## CuNaSe (space group P4/nmm), (100) face, 8.1 Å film
revPBE results
remark: doubtful: it includes the strain energy of another functional's geometry
E_surf: 0.26 J m⁻²

## MgZn3O4 (space group Amm2), neutral Zn-on-Mg antisite, 32-atom cell, from the pure elements
PBEsol results
formation enthalpy: 2.44 eV

## SnIn2Ag9 (space group P2/m), Vac_Ag× defect (site 2 of 4), 24-atom cell, from the pure elements
r2SCAN results
remark: doubtful: it includes the strain energy of another functional's geometry
formation enthalpy: 0.40 eV

## AlGa2Y2N5 (space group Cm)
PET-OMAD-S (machine-learned potential) results
E_f: -0.96 eV per atom

## SnSb2Te4 (space group R-3m), ultrathin sheet, 1 layer
LDA results
theoretical band gap Eg: 0.64 eV

## Cd2SeTe (space group R3m), (11-20) surface, 6.7 Å film
PBE results
IP: 5.39 eV

## B6C3Se2S, ultrathin sheet
PBE0@PBE results
remark: doubtful
electron affinity: 2.91 eV

## SnGe2SeTe2 (space group P3m1)
LDA results
arithmetic mean of the Voigt and Reuss shear moduli: 28.94 GPa
polycrystalline Young's modulus (Hill): 71.54 GPa
second-order elastic constant C11: 103.6 GPa
second-order elastic constant C12: 23.60 GPa
second-order elastic constant C13: 29.31 GPa

## Sn3SiC4 (space group P-43m)
PBE+D3(BJ) results
mh* (harmonic average over directions): 0.511 m_0

## ordered In0.4Al0.6As (space group Imm2)
PET-OMAD-S+D3(BJ) (machine-learned potential) results
lowest optical phonon frequency at Γ (imaginary shown as negative): 44.21 cm-1

## PdFeMnSi (space group F-43m)
PBEsol results
net magnetization: 1.23 μB/atom

## Ti4PbCaBa2O12 (space group I4mm)
SevenNet-0 (machine-learned potential) results
average volume per atom: 13.2 Å³/atom